{"formula": "monoclinic zirconium oxide", "sg": "P21/c", "case": "pair made of Sr replacing Zr and Nb replacing Zr (Sr_Zr–Nb_Zr), charge 0, spin 1/2, about C1 symmetry, nucleus: Sr with 7 O at 2.34 to 2.47 Å, part of the defect, 2.38 Å from the atom with the most spin", "xc": "r2SCAN on HSE06 geometries", "remark": "this charge is never the stable one; the sign means little, as η is near 1", "quadrupole coupling eQVzz/h of ⁸⁷Sr [MHz]": -65.4}
{"formula": "tetragonal strontium titanium oxide", "sg": "I4/mcm", "case": "pair made of Na replacing Sr and Na replacing Sr (Na_Sr–Na_Sr), charge -1, spin 1/2, about C1 symmetry, nucleus: Sr with 12 O at 2.59 to 2.93 Å, 2.79 Å from the atom with the most spin", "xc": "r2SCAN on HSE06 geometries", "remark": "this charge is never the stable one; some of the distortion may be the host's own", "quadrupole coupling eQVzz/h of ⁸⁷Sr [MHz]": -6.22, "net spin on the atom (in its Voronoi cell) [electrons]": -0.003}